Compound	Symmetry	Case	Method	Remark	Result
reaction Rh(CO)* → Rh* + CO* on Si-terminated MnP-type RhSi(011) (axes b < a < c) precovered with 15.2 Si per nm²	-	1.58 nm² cell	RPBE//rev-vdW-DF2	this method puts whole depositions too far uphill; the surface itself rearranges	reaction energy (each species adsorbed separately) 1.41 eV
surface decomposition of AlH(CH2CHCH2)* to Al(CH2CHCH2)* + H* on the Al termination of Ni2Al3(10-11)	-	-	rev-vdW-DF2	this method puts whole depositions too far uphill	reaction energy (each species adsorbed separately) 0.13 eV
tetragonal SrTiO3	I4/mcm	Ir on Ti's site, net spin 1 μB at charge 0 and 0 μB at charge -1	r²SCAN + one-dimensional multiphonon theory with HSE06 coupling	the carrier changes its orbital on the way; depends on the cell's size; may include a distortion of the host itself; such values missed their lab check badly, and real capture can be far faster	direct multiphonon capture cross-section at 300 K (electron capture at charge 0) 4.2e-16 cm²
amorphous InGaZnO4 (cooled at 270 K/ps)	-	O atom (neighbours Zn at 1.86 Å (which has 3 O), Ga at 1.92 Å (4 O), Zn at 2.14 Å (5 O), In at 2.27 Å (5 O); 3.47 Å from the defect) at an O vacancy (charge +2; the missing O was bonded to 1 In and 2 Zn; nearest metals Zn at 2.6 Å, Zn at 2.7 Å, In at 3.1 Å, Zn at 3.5 Å and Ga at 3.6 Å), 1 eV broadening, energy scale calibrated to ZnO's measured peak	r²SCAN with a full core hole	such values missed their lab check; a learned potential made the glass; includes a lasting rearrangement of the glass	onset of the O K-edge absorption (where the cross-section reaches 0.25 Mb) 532.12 eV; centroid of the O K-edge absorption (over 528 to 548 eV) 538.48 eV; peak energy of the O K-edge absorption (1st of 4 peaks) 533.6 eV; peak energy of the O K-edge absorption (2nd of 4 peaks) 537.1 eV; peak energy of the O K-edge absorption (3rd of 4 peaks) 539.8 eV; peak energy of the O K-edge absorption (4th of 4 peaks) 545.2 eV
amorphous Ga2O3	-	O atom (bonded to 4 Ga; 3.47 Å from the defect) at an O vacancy (charge 0; the missing O was bonded to 3 Ga; nearest metals Ga at 1.4 Å, Ga at 1.8 Å, Ga at 2.2 Å, Ga at 2.8 Å and Ga at 3.0 Å)	r2SCAN	not checked against measurements; a learned potential made the glass; with the core hole its sign may differ	initial-state O 1s binding-energy shift (relative to its element's mean in the defect-free film) -0.07 eV; initial-state O 1s binding-energy shift (relative to the same atom without the defect) 0.04 eV
monoclinic HfO2	-	silicon–zirconium complex (SiHf–ZrHf), charge 0	r2SCAN	such values missed their lab check, which had only other elements	initial-state Hf 4f binding-energy shift from the perfect crystal (one atom 3.1 Å from the defect's centre) -0.26 eV; initial-state Hf 4f binding-energy shift from the perfect crystal (one atom 4.1 Å from the defect's centre) -0.36 eV; initial-state Hf 4f binding-energy shift from the perfect crystal (one atom 4.2 Å from the defect's centre) 0.29 eV
oxygen vacancy near the HfO2/GaN(0001) interface	-	3.5 Å into the amorphous HfO2 from interface 2, the N face, (000-1), of GaN against HfO2, at a site bonded to 4 Hf	HSE06	one site in one model; one charge is only metastable; the glass itself may hold the carrier; includes a wider rearrangement of the stack; a nearby site is lower; a lower state of another sort isn't counted; not converged with the cell's size; a lower structure may be missing; this method missed its lab check; includes rebonding	mass-weighted displacement ΔQ between the charge states (+2/0) 30.0 amu^½ Å
uncovered (111) face of copper	-	surface Cu atom (bonded to 9 Cu, and to Bi of the adsorbate; level with the adsorbate-free surface's top heavy atom; one of 3 alike) beside reacted BiCl3 (split into Bi (on Cu) and 3 × Cl (on Cu)), coverage 1.14 per nm²	r²SCAN+rVV10	other products may be lower	shortest bond length Cu-Cu 2.44 Å; longest bond length Cu-Cu 2.61 Å; bond length Cu-Bi (to the adsorbate) 2.59 Å
amorphous indium gallium oxide with an atomic In:Ga ratio of 1:5	-	Ga atom (bonded to 4 O; 3.68 Å from the defect) at an O vacancy (charge +2; the missing O was bonded to 1 In and 2 Ga; nearest metals Ga at 2.4 Å, Ga at 2.6 Å, In at 2.6 Å, In at 3.0 Å and Ga at 3.1 Å)	r2SCAN	not checked against measurements; a learned potential made the glass; includes a lasting rearrangement of the glass; without the cell's charged background, about 0.2 eV higher per unit of positive charge; with the core hole its sign may differ	initial-state Ga 1s binding-energy shift (relative to its element's mean in the defect-free film) -0.03 eV; initial-state Ga 1s binding-energy shift (relative to the same atom without the defect) -0.24 eV
amorphous mixed oxide of indium, gallium and zinc in the atomic proportions 1:4:1	-	Ga atom (bonded to 4 O; 3.41 Å from the defect) at interstitial H (charge +1; as a hydroxyl; nearest metals Ga at 2.3 Å, Ga at 2.6 Å, In at 2.7 Å, Zn at 3.0 Å and Ga at 3.2 Å)	LAK on r²SCAN geometries	such values missed their lab check; a learned potential made the glass	quadrupole coupling C_Q of ⁷¹Ga -14.8 MHz
adsorbed CH3 on the aluminum-terminated (100) surface of RuAl already bearing 11.2 CO per square nanometer	-	1.07 nm² cell	RPBE//rev-vdW-DF2	the same calculation in rev-vdW-DF2 missed its lab check on clean surfaces; the layer rearranges into a higher form than its reference, and a lower one may exist	adsorption energy (negative if bound) 0.12 eV; change in adsorption energy from the clean surface (positive if weaker) 2.16 eV
Rh	Fm-3m	free-standing (110) slab, 1.21 nm thick,, 9 atomic layers, with 9.8 N atoms/nm² adsorbed in an ordered layer on the top face, 300 K, current along [001]	RPBE on rescaled r²SCAN geometries	not checked against measurements; functionals differ widely on its moments	ballistic conductance per width (Fermi level shifted by -0.2 eV) 17.9 G₀/nm; ballistic conductance per width (Fermi level shifted by -0.1 eV) 18.5 G₀/nm; ballistic conductance per width (Fermi level shifted by +0.1 eV) 15.6 G₀/nm; ballistic conductance per width (Fermi level shifted by +0.2 eV) 17.2 G₀/nm
InSb	F-43m	in shear on (111) along [11-2], other stresses relaxed	r2SCAN	-	volume change (at 1.4% shear strain) 0.0 %; volume change (at 3.5% shear strain) 0.0 %; volume change (at 7% shear strain) -0.1 %; volume change (at 10.5% shear strain) -0.3 %; volume change (at 14% shear strain) -0.5 %; volume change (at 17.5% shear strain) -0.8 %
H-terminated Si(100)-(2×1) (one H per dimer atom)	-	band of the umbrella of CH3 bonded to N (2 modes per cell) at the reacting site after the step Si-H* + Mo(NtBu)2(NMe2)2 → Si-Mo(NtBu)2(NMe2)* + HNMe2, 1.2 nm² cell	r²SCAN+rVV10	the product may have lower forms	harmonic wavenumber (intensity-weighted mean) 1422 cm-1; harmonic wavenumber with D in place of H 1061 cm-1
amorphous indium gallium oxide with an atomic In:Ga ratio of 3:1	-	O atom (bonded to 2 In and 1 Ga; to 4 In without the defect; 2.30 Å from the defect) at an O vacancy with one H 2.3 Å away (charge -1; as H on metal; the missing O was bonded to 4 In; the metals nearest to the vacant site are Ga at 1.6 Å, In at 2.2 Å, In at 2.3 Å, In at 2.6 Å and In at 3.7 Å)	HSE06 on r²SCAN geometries	such values missed their lab check; a learned potential made the glass; it may ionize in a larger cell; metals trap two of the electrons, and in HSE06 such forms are almost never as stable as charge +1	quadrupole coupling C_Q of ¹⁷O 3.10 MHz
gas-phase oxidative addition of HF to RhCl(CO) to form RhHClF(CO)	-	-	PBE0-D3(BJ)//ωB97X-D3(BJ)	the same calculation in ωB97M-V missed its lab check on activation energies	activation enthalpy at 298 K (from separated reactants, singlet path) 48.3 kJ/mol
wurtzite GaN	P63mc	Mn on Ga's site next to a vacancy of Ga, charge +1, spin 2, about C1 symmetry, nucleus: Ga with 4 N at 1.93 to 1.94 Å, 4.53 Å from the atom with the most spin	PBEsol on HSE06 geometries	a state with opposed spins is lower; the ground state is unsure; the isotropic part lacks core polarization	isotropic ⁶⁹Ga hyperfine coupling a -20.3 MHz; axial ⁶⁹Ga hyperfine coupling b (A∥ = a + 2b) -0.50 MHz
one zirconium atom incorporated substitutionally on the silicon sublattice of tetragonal MoSi2 at 4.5 Å below the Mo/Si-terminated (110) surface	-	-	RPBE on rescaled rev-vdW-DF2 geometries	the same calculation in rev-vdW-DF2 missed its lab check on pure metals	substitution energy (Zr taken from solid Zr, Si returned to solid Si) 1.90 eV
AlAs	-	beryllium–vacancy complex (BeAl–VAs), in its lowest form at each charge	HSE06	not checked against measurements	lowest principal value of the elastic dipole (positive if it expands the crystal) (charge +2, Fermi level at the valence band top) 3.0 eV; middle principal value of the elastic dipole (positive if it expands the crystal) (charge +2, Fermi level at the valence band top) 3.0 eV; highest principal value of the elastic dipole (positive if it expands the crystal) (charge +2, Fermi level at the valence band top) 4.2 eV
AlN	-	oxygen–titanium complex (ON–TiAl), charge -1, spin 3/2, about C1 symmetry, nucleus: Al with 4 N at 1.85 to 1.90 Å, 5.23 Å from the atom with the most spin	PBEsol on HSE06 geometries	-	quadrupole coupling eQVzz/h of ²⁷Al 2.35 MHz; net spin on the atom (in its Voronoi cell) 0.016 electrons
Ti2CN	I4_1/amd	Cl bound to the Ti vacancy	r²SCAN+rVV10 on rescaled r²SCAN geometries	not checked against measurements; the lowest interstitial has a host atom off its site, which may take a high barrier to reach; in the undisturbed crystal it would dissolve less, bind to vacancies much more strongly and perhaps move faster; the small cell strains the interstitial, raising its energy	log10 of the vacancies per host atom needed to trap half of the Cl (100 °C) -77.6; log10 of the vacancies per host atom needed to trap half of the Cl (400 °C) -43.0; log10 of the vacancies per host atom needed to trap half of the Cl (800 °C) -26.9
amorphous mixed oxide of indium, gallium and zinc in the atomic proportions 2:1:1	-	18 Zn atoms, defect-free, quenched sample 8	r2SCAN	not checked against measurements; a learned potential made the glass	mean initial-state Zn 1s binding-energy shift (of the 14 bonded to 4 O, relative to the mean of all) 0.11 eV; mean initial-state Zn 1s binding-energy shift (of the 3 bonded to 5 O, relative to the mean of all) -0.36 eV
gaseous BClBr	-	name: bromochloroboron	binary-encounter-Bethe (BEB) theory on Hartree-Fock orbitals with an ωB97M-V threshold	this method missed its lab check	peak total electron-impact ionization cross section 8.72 Å²
SiO2 on (001) silicon (model 2)	-	Si dangling bond (backed by three Si, a model of the Pb1 centre) near the interface, 1.1 Å into the Si from interface 2, total charge 0, reaction: Si• + H2O → Si-OH + H	r²SCAN + transition-state theory with a kT/h prefactor	one path at one site in one model; the released atom ends up bonded, not free; not checked against measurements	log10 of the zero-point-corrected forward rate per second (at 125 °C) 5.0; log10 of the zero-point-corrected forward rate per second (at 400 °C) 8.5; log10 of the zero-point-corrected reverse rate per second (at 125 °C) 4.7; log10 of the zero-point-corrected reverse rate per second (at 400 °C) 8.3